## reaction Sc(MeCp)3* → Sc(MeCp)2* + (MeCp)* on Al/Sc-terminated Al3Sc(111) precovered with 2.5 CH3CH(CH2)CH3 per nm², 2.03 nm² cell
harmonic transition-state theory on optB88-vdW//rev-vdW-DF2 results
remark: the same calculation in rev-vdW-DF2 missed its lab check on clean surfaces' barriers; the barrier may be too high, as the path starts above the reactants' lowest state; only an estimate, as no saddle converged; may be too fast, as any rise to the separated fragments isn't counted
base-10 logarithm of the forward reaction rate constant in s⁻¹ at 200 °C: -1.4
base-10 logarithm of the forward reaction rate constant in s⁻¹ at 300 °C: 1.0
base-10 logarithm of the forward reaction rate constant in s⁻¹ at 400 °C: 2.7

## Al (Fm-3m), randomly placed Ni atoms on Al sites, 2.9 per 100 lattice sites
r2SCAN on PBEsol geometries results
g(EF), electronic density of states per atom at the Fermi level: 0.36 states/(eV atom)

## V_O + 2H defect close to the Al2O3/Ge(001) interface, 0.4 Å into the amorphous Al2O3 from interface 1, the upper (001) face of Ge against Al2O3
TASK results
remark: one site in one model; shallow levels aren't counted; the passivant doesn't stay bonded at the defect; includes a wider rearrangement of the stack
q(EF = E_VBM), Ge: 1 e
stable charge state with the Fermi level at the conduction band minimum of Ge: 0.00 e

## fluorinated anatase TiO2(101) carrying 5.2 on-top (terminal) and 5.2 bridging F per square nanometre, etch step *TiF + HCl(g) → *TiF-Cl + H (on 1 O), where Cl is shared with Ti (HCl splitting its H-Cl bond), at a site with one Ti that starts bonded to O at 1.86, O at 1.93, O at 1.93, O at 1.96, O at 2.00 and F at 1.98 Å, 1.16 nm² cell
r2SCAN+rVV10 results
length of the new titanium–chlorine bond in the reaction product: 2.75 Å

## hydroxylated wurtzite ZnO(0001), with 5.6 bridging OH per nm², surface Zn atom (bonded to 3 O, and to O of the adsorbate; 1.3 Å below the adsorbate-free surface's top heavy atom) beside the adsorbed product of the step O-SnMe3* + H2O → O-SnMe2(OH)* + CH4 (earlier: SnMe4 binds at O-H and loses Me as CH4), coverage 0.92 per nm²
HSE06 ΔSCF on r2SCAN+rVV10 geometries results
remark: its lab check passed, but had no case like this; the slab has an unscreened polarization field; the slab's own field lowers the top's lines by roughly 0.2 eV against the substrate's; the product may have lower forms
Zn 2p3/2 CLS relative to the substrate component: 0.15 eV

## 2H-MoSe2 (P63/mmc) substitutionally doped with sulfur to 6.7×10²⁰ cm⁻³ (2.08% of the selenium sites), bulk layered crystal, periodic array of neutral dopants, at the undoped r2SCAN+rVV10 lattice, no spin-orbit coupling
HSE06 on r2SCAN+rVV10 geometries results
remark: not checked against measurements
v_doped/v_undoped (conduction band velocity, supercell folding corrected, at the filling level for one electron per dopant): 0.99
conduction-band spectral weight after unfolding, at the energy one electron per impurity atom would reach: 99 %
contribution of sulfur orbitals to the conduction band at the hypothetical Fermi surface for one electron per dopant: 0.5 %
site-projected conduction-band weight (replaced atom, before doping, at the level reached with one electron per dopant): 0.5 %

## cubic O3Y2 (Ia-3), Hf–O complex (Hf_Y–O_i), charge 0, spin 1/2, on the Y site with 6 O at a mean 2.28 Å, about C1 symmetry, nucleus: O with 1 O at 2.16 Å, 1 Hf at 2.18 Å and 3 Y at 2.27 to 2.49 Å, 2.16 Å from the atom with the most spin
DFT-HSE06 results
remark: this charge is never the stable one
¹⁷O principal hyperfine coupling constant (smallest in magnitude): -14.8 MHz
intermediate-magnitude principal value of the ¹⁷O hyperfine tensor: -15.6 MHz
principal component of A(¹⁷O) with the largest absolute value: -184 MHz
core-polarisation term of the isotropic ¹⁷O HFCC: 48.3 MHz

## bond-breaking step Al(C2H5)2I* → Al(C2H5)I* + C2H5* on the Al/Cu-terminated (101) slab of θ-CuAl2
RPBE//rev-vdW-DF2 results
remark: this method puts whole depositions too far uphill; a bond is so stretched that an adsorbate may be little more than its pieces
reaction energy at infinite separation of the adsorbed species: -0.01 eV

## β-phase Si3N4(0001) with F and NH densities of 6.0 and 6.0 per nm², Al atom (in C4H10Al; bonded to 2 C, and to 2 F of the surface) of reacted AlEt3 (split into C4H10AlF (with F from the slab, on F) and C2H5 (on Si)), coverage 0.67 per nm²
r2SCAN+rVV10 results
remark: other products may be lower
length of the shortest aluminum–carbon bond: 1.95 Å
length of the longest aluminum–carbon bond: 1.96 Å
shortest adsorbate–surface Al–F distance: 1.68 Å
longest Al–F(surf) bond length: 2.05 Å
height h above the top non-H atom of the adsorbate-free slab: 2.0 Å

## F-exchanged Ge(111):H (one H per top Ge atom) with 4.8 H per nm² converted to F, removal of one surface atom as GeF2(g), 1.25 nm² cell
rev-vdW-DF2//r2SCAN+rVV10 results
remark: not checked against measurements; an upper bound
E_removal (easiest site found, any ligands from the surface): 2.25 eV

## amorphous In-Ga-Zn oxide (In:Ga:Zn = 1:3:6), O atom (bonded to 1 In, 2 Ga and 1 Zn; 3.85 Å from the defect) at interstitial H (charge -1; as a hydroxyl; nearest metals Zn at 2.4 Å, Ga at 2.4 Å, Ga at 2.6 Å, Ga at 2.8 Å and Zn at 3.1 Å)
LAK on r2SCAN geometries results
remark: such values missed their lab check; a learned potential made the glass; metals trap two of the electrons, and in HSE06 such forms are almost never as stable as charge +1
NQCC C_Q for ¹⁷O: -1.86 MHz

## monoclinic HfO2, Lu–Lu complex (Lu_Hf–Lu_Hf), net spin 1 μB at charge -1 and 0 μB at charge -2, in a metastable form at charge -2
DD-r2SCAN + one-dimensional multiphonon theory with HSE06 coupling results
remark: one charge is never the lowest (negative U); the pair isn't bound at some charges; the host also self-traps holes; from an extrapolated curve; near or past the s-wave limit, so it only shows fast capture; such values missed their lab check badly, and real capture can be far faster
direct multiphonon hole capture cross-section at room temperature, charge state -2: 2.9e-12 cm²

## wurtzite GaN with 8.33% Ca and 8.33% Si on the cation sublattice, (0001) film at 0% biaxial strain, one quasi-random Ga40Ca4Si4N48 cell
DFT-PBEsol results
remark: not checked against measurements
stiffened longitudinal acoustic velocity along c: 7.70 km s⁻¹

## dissociation step Al(CH3CH(CH2)CH3)2Cl(ad) → Al(CH3CH(CH2)CH3)2(ad) + Cl(ad) on the Al/Ru-terminated RuAl(110) slab
r2SCAN+rVV10//rev-vdW-DF2 results
remark: this method puts whole depositions too far uphill; the slab's lower magnetic state isn't used
reaction energy at infinite separation of the adsorbed species: 0.14 eV

## gaseous TiCl(OMe)2, name: chlorodimethoxotitanium
G0W0@ωB97X-D3(BJ)//ωB97X-D3(BJ) results
remark: not checked against measurements
ionisation energy of occupied level 7, counted from the highest, degenerate levels grouped: 12.2 eV
ionisation energy of occupied level 8, counted from the highest, degenerate levels grouped: 15.6 eV
ionisation energy of occupied level 9, counted from the highest, degenerate levels grouped: 15.8 eV
ionisation energy of occupied level 10, counted from the highest, degenerate levels grouped: 15.8 eV
ionisation energy of occupied level 11, counted from the highest, degenerate levels grouped: 16.0 eV
ionisation energy of occupied level 12, counted from the highest, degenerate levels grouped: 22.3 eV

## amorphous gallium zinc oxide with an atomic Ga:Zn ratio of 1:2, O atom (bonded to 4 Zn; 2.78 Å from the defect) at an O vacancy with one H 3.9 Å away (charge -1; as H on metal; the missing O was bonded to 1 Ga and 3 Zn; the metals nearest to the vacant site are Zn at 1.5 Å, Zn at 1.6 Å, Zn at 1.8 Å, Zn at 2.0 Å and Zn at 3.3 Å)
DFT-r2SCAN results
remark: not checked against measurements; a learned potential made the glass; metals trap two of the electrons, and in HSE06 such forms are almost never as stable as charge +1; without the cell's charged background, about 0.2 eV higher per unit of positive charge; with the core hole its sign may differ
O 1s XPS binding energy shift (initial-state approximation) referenced to the mean of all O sites in the defect-free film: -0.31 eV
defect-induced initial-state shift in the O 1s binding energy of the same atom: 0.13 eV

## amorphous indium zinc oxide with an atomic In:Zn ratio of 1:5, O atom (bonded to 4 Zn; 2.65 Å from the defect) at an O vacancy (charge 0; the missing O was bonded to 1 In and 3 Zn; nearest metals Zn at 1.3 Å, Zn at 1.5 Å, Zn at 2.1 Å, In at 2.6 Å and In at 3.4 Å)
HSE06 on r2SCAN geometries results
remark: such values missed their lab check; a learned potential made the glass; includes a lasting rearrangement of the glass
NQCC C_Q for ¹⁷O: -2.23 MHz

## e + BCl2(NC4H8) → Cl + BCl(NC4H8)+ + 2e (dissociative ionization, gas phase), ligand: pyrrolidino
ωB97M-V//ωB97X-D3(BJ) results
remark: not checked against measurements
reaction threshold energy from thermochemistry at 0 K: 11.39 eV

## gas-phase silylation MoO2(acac)2 + SiHCl3 → MoO2(SiCl3)(acac) + Hacac, Hacac: acetylacetone (enol), acac: acetylacetonate
ωB97X-D3(BJ) results
remark: a species has a lower, rearranged form
length of the newly formed Mo–Si bond in the first product: 2.53 Å
Mayer bond order between the newly bonded Mo and Si atoms in the first product: 0.89
net atomic charge of Mo in the first product by Hirshfeld partitioning: 0.81 e

## hydroxylated α-Al2O3(0001), with 15.3 bridging OH per nm², C atom (bonded to 3 H and N; one of 6 alike) of intact adsorbed In(NMe2)3, coverage 0.73 per nm²
HSE06 ΔSCF on r2SCAN+rVV10 geometries results
remark: not checked against measurements
core-level C 1s binding-energy shift (relative to C bonded to 3 H and N in gaseous In(NMe2)3): -0.98 eV

## cubic AsGa (F-43m), As-site Ge at the 90° Ga-core Shockley partial, Burgers vector 1/6⟨112⟩, line along ⟨110⟩, glide plane (111), core structure: glide set, with the double-period reconstruction, one defect per 16.0 Å of line
DFT-r2SCAN results
remark: this method missed its lab check in Si; includes the potential of a charged line, which depends on the cell
binding energy to the dislocation (positive = attractive) at a Fermi level 0.21 eV above the VBM: 0.69 eV
binding energy to the dislocation (positive = attractive) at a Fermi level 0.82 eV above the VBM: 0.09 eV

## Mg3CdTe4 (P-43m), Sb on Mg's site, an ordered alloy
DD-RSH-CAM results
remark: spin-orbit coupling matters here, and is left out; a charge may not be stable
(3+/2+) triple donor level above the valence band: 0.08 eV
(3+/2+) triple donor level below the conduction band: 3.27 eV
(1-/2-) double acceptor level above the valence band: 3.31 eV
(1-/2-) double acceptor level below the conduction band: 0.05 eV

## diamond (C), N–Sn complex (N_C–Sn_C), charge -1, Cs symmetry
RPBE at r2SCAN's lattice results
average distance between the defect N atom and 2 neighboring C atoms: 1.351 Å

## gas-phase dissociative electron attachment e⁻ + GaMe2(OAc) → GaMe2 + OAc⁻
CCSD(T)//ωB97X-D3(BJ) results
remark: not checked against measurements
reaction threshold energy from thermochemistry at 0 K: 1.93 eV